Computed values

formula & space group & method & result \\
\hline
YbNiGa & Pnma & r²SCAN & unscreened plasma energy of free electrons 3.28 eV; least unscreened plasma energy over polarisations 2.37 eV; lowest plasmon 14.10 eV; plasmonic quality −ε1/ε2 at 633 nm 0.24; sunlight absorbed by an opaque piece 37 %; daylight through a 10 nm film 26 % \\
BaRh$_4$As$_2$ & P4$_2$/mnm & r²SCAN & absorption of a small sphere in water (400 to 700 nm) 18 μm²/μm³; absorption of a small sphere in water (700 to 1350 nm) 3.7 μm²/μm³ \\